DFT results

RPBE gives a single Ir adatom on Co(0001) under 1.5% of biaxial compression a nearest-neighbour distance to Co at the preferred adsorption site of 2.35 Å, a h_ad at the global-minimum site (zero at the clean surface's outermost atom) of 1.86 Å, a QTAIM (Bader) charge at the minimum-energy site of -0.43 e, a Hirshfeld spin moment (absolute value) of the adsorbed atom at its global-minimum adsorption site of 1.44 μB and a hcp versus fcc hollow energy difference, hcp minus fcc of -0.102 eV.
r²SCAN+rVV10 predicts that layered hexagonal (held flat) AlN with Zn on 8.33% of the cation sites and Si on 8.33% of the cation sites (clamped to the wurtzite phase's (0001) plane at +2% biaxial strain, one quasi-random Al40Zn4Si4N48 cell) has a Q_Bader(Al), mean of 2.53 e, a Q_Bader(Zn), mean of 1.14 e, a Q_Bader(Si), mean of 3.18 e and a Q_Bader(N), mean of -2.46 e.
r²SCAN on HSE06 geometries predicts that the hafnium self-interstitial (Hf_i) in monoclinic HfO2 (P2_1/c, No. 14) (charge +1, spin 1/2, about C1 symmetry, nucleus: Hf with 7 O at 2.11 to 2.26 Å and 1 Hf at 2.72 Å, 2.72 Å from the atom with the most spin) (remark: hardly checked against measurements for such a metal; the orbital term is left out, and may be large; the isotropic part lacks core polarization) has an isotropic hyperfine coupling constant of ¹⁷⁷Hf of 81.6 MHz and an axial part (A∥ − A_iso)/2 of the ¹⁷⁷Hf hyperfine tensor of 11.5 MHz.
optB88-vdW//r²SCAN+rVV10 gives the reaction Ta(NtBu)(NMe2)3 → Ta(NtBu)(NMe2)2* + NMe2* (Ta(NtBu)(NMe2)3 = (tert-butylimido)tris(dimethylamido)tantalum) at a full inhibitor layer of aniline (bound by aniline → C6H6N* + ½ H2; 1.9 per nm²) on Ru (0001), bare (cell footprint 1.57 nm²) (remark: not checked against measurements; from a constrained structure, not a true saddle) an energy of the transition state with respect to the separated reactants of 0.30 eV, an activation energy E_a referenced to the adsorbed state of 1.57 eV and an E_TS(inhibited) − E_TS(uninhibited), each at its best site of 3.23 eV.
r²SCAN-D4/SMD//B3LYP-D4 predicts that the aqueous oxidation of the Si-Si bond of SiH(OH)-SiH2 in the ring SiH(OH)(SiH2)4 (a cluster model of amorphous silicon) by peracetic acid (3 further explicit waters, etchant at 1 mol/L, multistep oxidation) (remark: this method missed its lab check) has a relative Gibbs energy of the pre-reactive complex (25 °C, separated reactants as zero) of 14.5 kJ/mol, a relative Gibbs energy of TS1 (Si-O formation, 25 °C, separated reactants taken as zero) of 68.7 kJ/mol, a ΔG(INT) vs. separated reactants (adduct, 25 °C) of 53.0 kJ/mol, a ΔG(TS2) vs. separated reactants (Si–O forming, Si–Si and O–O breaking, 25 °C) of 40.8 kJ/mol and a G_rel of the product complex (25 °C, reference: infinitely separated reactants) of -495.7 kJ/mol.
rev-vdW-DF2 gives the reaction IrF* → Ir* + F* on Ir(111) (remark: this method puts whole depositions too far uphill) a ΔE of reaction with adsorbates at infinite separation of 1.38 eV.
r²SCAN+rVV10 gives a Si atom (bonded to 4 Cl) of intact adsorbed SiCl4 on bare (111)-oriented rhodium surface (coverage 1.01 × 10¹⁴ cm⁻²) (remark: at best metastable, as a reacted form is lower) a shortest Si-Cl bond distance of 2.02 Å, a longest Si–Cl bond length of 2.03 Å and a Δz above the uppermost heavy atom of the adsorbate-free surface of 3.5 Å.
RPA@PBEsol//r²SCAN+rVV10 predicts that CH4 adsorbed on the clean Mo(110) surface (molecularly adsorbed at 0.89 per nm²) (remark: not checked against measurements) has an energy of adsorption, negative when adsorption is favorable of 0.00 eV.